Computed values

OH-terminated m-HfO2(-111) (terminal OH: 2.3 nm⁻², bridging OH: 2.3 nm⁻²), surface Hf atom (bonded to 6 O, and to O of the adsorbate; 1.9 Å below the adsorbate-free surface's top heavy atom) beside the adsorbed product of the step O-Ta(NMe2)4* + H2O → O-Ta(NMe2)3(OH)* + HNMe2 (earlier: Ta(NMe2)5 binds at O-H and loses NMe2 as HNMe2), adsorbate coverage of 0.76 per nm²; r²SCAN+rVV10 (remark: the product may have lower forms); shortest bond length Hf-O 2.04 Å; longest bond length Hf-O 2.24 Å; bond length Hf-O (to the adsorbate) 2.19 Å
a free-standing (100) film of 6 cation layers cut from polar orthorhombic (Pca21) Hf0.5Zr0.5O2, polar axis c, Hf and Zr in alternate planes, 1×2 cell, bare, doped with 1 Be for Hf and 1 O vacancy per 51 Å² cell, dopants in the middle layers; PBEsol on r²SCAN+rVV10 geometries (remark: not checked against measurements; the doped film is only metastable; includes a rearrangement of a face; its sign can depend on which middle layer the dopants took); change on doping in the vacuum-level step (face with the higher vacuum level before doping minus face with the lower vacuum level before doping) 0.55 eV
4H-SiC in P63mc, Hg on Si's site, 4H polytype, charge +1, spin 3/2, on the hexagonal site of Si, about C3v symmetry, nucleus: Si with 4 C at 1.86 to 1.88 Å, 1.86 Å from the atom with the most spin, mean of 3 alike, the lower in isotropic coupling's size of 2 such; HSE06 (remark: the isotropic part lacks core polarization); principal ²⁹Si hyperfine value (smallest in size) 5.73 MHz; principal ²⁹Si hyperfine value (middle in size) 6.35 MHz; principal ²⁹Si hyperfine value (largest in size) 6.53 MHz
La2Si2O7 glass, reaction Si-O + HF → Si-F + H-O of one molecule with one Si-O bond, lowest value found among bonds of this type; rev-vdW-DF2 on r²SCAN+rVV10 geometries (remark: barely checked against measurements; a learned potential made the glass; probably about 0.2 eV too low, to judge by coupled cluster on molecules; the search is unsure in glasses with a metal; the molecule may have easier ways to react; the attacked bond doesn't fully break); transition-state energy (relative to the free gas and the empty glass) -0.46 eV
clean AlN(11-20), reaction GeH4(g) → GeH3* + H* (dissociative adsorption; GeH3 goes to the N atom and H to the Al atom) at two bonded surface atoms (bare Al and bare N), 1.07 nm² cell; r²SCAN+rVV10; length of the new Ge-N bond in the product 1.84 Å; length of the new H-Al bond in the product 1.59 Å
SiH2Cl2 adsorbed on Si-terminated Mo3Si(110) precovered with 8.9 Cl per nm², 1.35 nm² cell; optB88-vdW//rev-vdW-DF2 (remark: the same calculation in rev-vdW-DF2 missed its lab check on clean surfaces; it may split as it lands); adsorption energy (negative if bound) -0.35 eV
bare TiN(100) modified by 3:1 F-for-N replacement (1.4/nm²), recoil ejection of TiF2 from the surface, TiF2 incl. shared ligands, outward surface-normal kick, 4 Ti-N, 4 F-Ti surface bonds, Ti 1.79 Å below the top atom, 0.71 nm² cell, 0 K; RPBE on r²SCAN geometries (remark: not checked against measurements); frozen-atom removal energy (to take neutral TiF2 far away with every atom frozen) 7.50 eV
HCOOH* → HCOO* + H* on Pt(111); rev-vdW-DF2 (remark: this method missed its lab check); activation barrier from the adsorbed reactant 0.52 eV; energy of the transition state relative to the gas-phase reactant -0.09 eV
(V_N + S) near the interface of polar-oriented GaN with overlying Si3N4, depth 1.4 Å in the GaN, Ga-polar (0001) face against Si3N4, interface 1; HSE06 (remark: one site in one model; shallow levels aren't counted); stable charge across the gap of GaN 1 e
beta-Ga2O3 in C2/m, Fe on Ga's site next to interstitial H, charge 0, spin 2, on the Ga site with 6 O at a mean 2.00 Å, about C1 symmetry, nucleus: H with 1 O at 0.99 Å, part of the defect, 3.01 Å from the atom with the most spin; PBEsol on HSE06 geometries; isotropic ¹H hyperfine coupling a 1.67 MHz; axial ¹H hyperfine coupling b (A∥ = a + 2b) 2.91 MHz; net spin on the atom (in its Voronoi cell) 0.005 electrons
CdSe (cadmium selenide) in P63mc, WZ, (0001)[1-100] shear loading, other σij = 0; r²SCAN; true shear stress (at 21% shear strain) 2.10 GPa; true shear stress (at 24.5% shear strain) 2.22 GPa; true shear stress (at 28% shear strain) 2.28 GPa; true shear stress (at 31.5% shear strain) 2.23 GPa; true shear stress (at 35% shear strain) 1.94 GPa
ZB gallium arsenide, Ga-site Os, energetically preferred configuration in each charge state; HSE06 (remark: the spin is unsure); change in formation energy at a hydrostatic volume change of -1.5% (charge -1, Fermi level at the valence band top) -10 meV; change in formation energy at -2% biaxial strain in the (001) plane in the most favourable orientation (charge -1, Fermi level at the valence band top) -148 meV; change in formation energy at -1% strain under uniaxial stress along [110] in the most favourable orientation (charge -1, Fermi level at the valence band top) -94 meV; change in formation energy at +1% strain under uniaxial stress along [110] in the most favourable orientation (charge -1, Fermi level at the valence band top) -52 meV
WSi2 in I4/mmm, N migration by the interstitial mechanism, in the fastest direction, within the (001) plane; r²SCAN+rVV10 + harmonic transition-state theory on rescaled r²SCAN geometries and vibrations (remark: not checked against measurements); log10 of the diffusivity in m²/s (100 °C) -18.9; log10 of the diffusivity in m²/s (400 °C) -13.4; log10 of the diffusivity in m²/s (800 °C) -10.9; activation energy of diffusion (Arrhenius slope at 400 °C) 0.91 eV; log10 of the diffusion prefactor D0 in m²/s (400 °C) -6.5
interstitial F in amorphous In-Ga oxide (In:Ga = 1:5), at a site where it rests at charge -1 as a fluoride ion, with F bonded to Ga at 2.08 Å, Ga at 2.09 Å, Fermi level at the conduction band minimum, against ½F2; HSE06 (relaxed in HSE06) (remark: a learned potential made the glass; not checked against measurements; one site in one model; includes a lasting rearrangement of the glass); formation energy (charge -1) -3.44 eV
Al (aluminum) in Fm-3m, Si diffusion by exchange with a vacancy, replacing aluminum, with an aluminum-site vacancy as its partner; optB86b-vdW on r²SCAN geometries (remark: the same calculation in r2SCAN missed its lab check on differences between solutes); activation energy of diffusion with equilibrium vacancies 0.96 eV; activation energy of diffusion at a fixed vacancy concentration 0.44 eV
β-Ga2O3 (C2/m) with Se on 4.17% of the Ga sites (1.6×10²¹ cm⁻³), periodic array of neutral dopants, site beside 4 O, at the undoped r2SCAN lattice, site symmetry m, no spin-orbit coupling; r²SCAN (remark: not checked against measurements; another form is close in energy, and other methods may prefer it); computed mean energy of the second-lowest majority-spin impurity band in the gap (above the valence band edge) 1.79 eV; computed bottom of the second-lowest majority-spin impurity band in the gap (above the valence band edge) 1.75 eV; computed top of the second-lowest majority-spin impurity band in the gap (above the valence band edge) 1.82 eV; filling of the second-lowest majority-spin impurity band in the gap 100 %; share on Se of the second-lowest majority-spin impurity band in the gap 46 %; share on Se's neighbors of the second-lowest majority-spin impurity band in the gap 39 %